DFT results

With LDA, we obtain for InSn₅Ge₆Si₄ in P1 (middle dopant–dopant configuration) (remark: doubtful: it includes the strain energy of another functional's geometry) a defect–defect interaction energy (negative if attractive) of 0.171 eV.

With SevenNet-l3i5 (machine-learned potential), we obtain for LuTi7Co8 in I4/mmm (close pair) a defect–defect interaction energy (negative if attractive) of -0.307 eV.

Calculations on Nb₇ReRh₈ in Fmmm (closely spaced impurity pair) with r²SCAN (remark: doubtful) yield a defect–defect interaction energy (negative if attractive) of 0.504 eV.

With HSE06, we obtain for Mg₁₁MnB₄N₁₂ in Amm2 (two solute atoms far from each other) (remark: doubtful: the cell, or its vacuum, may be too small for this result) a defect–defect interaction energy (negative if attractive) of 0.043 eV.

Calculations on Cd₃Zn₆Se₃AsTe₅ in Cm (two solute atoms far from each other) with HSE06 (remark: doubtful: it includes the strain energy of another functional's geometry) yield a defect–defect interaction energy (negative if attractive) of -0.001 eV.

With r2SCAN+D3(BJ), we obtain for In2Ta2CO7 in P1 (far pair) (remark: doubtful: it includes the strain energy of another functional's geometry) a defect–defect interaction energy (negative if attractive) of -0.493 eV.

With r2SCAN+SOC, we obtain for Ta₇GeCo₄ in Imma (two solute atoms far from each other) a defect–defect interaction energy (negative if attractive) of -0.001 eV.

Calculations on Ir₆Cu₆Al₁₁Ga in P1 (middle dopant–dopant configuration) with HSE06 (remark: doubtful: it includes the strain energy of another functional's geometry) yield a defect–defect interaction energy (negative if attractive) of -0.142 eV.

With HSE06, we obtain for LiSn₇Se₈ in I4/mmm (two solute atoms far from each other) (remark: doubtful: it includes the strain energy of another functional's geometry) a defect–defect interaction energy (negative if attractive) of 0.089 eV.

Calculations on Ga₈Al₄As₂BiSb₉ in Pm (closely spaced impurity pair) with PET-OMat-S (machine-learned potential) yield a defect–defect interaction energy (negative if attractive) of 0.004 eV.

With PET-OMat-S (machine-learned potential), we obtain for Mn₄InCo₇Si₄ in Amm2 (middle dopant–dopant configuration) a defect–defect interaction energy (negative if attractive) of -0.387 eV.

With r2SCAN+D4, we obtain for Li₁₈Th₉As₁₆Se₂ in R3m (two solute atoms far from each other) (remark: doubtful: it includes the strain energy of another functional's geometry) a defect–defect interaction energy (negative if attractive) of 0.062 eV.